DFT results

crystal  symmetry  method  remark  energy of mixing from Mn and Fe in the Pm-3n structure [meV/atom]
Fe3 Mn5  R32  LAK  doubtful: it includes the strain energy of another functional's geometry  -300.9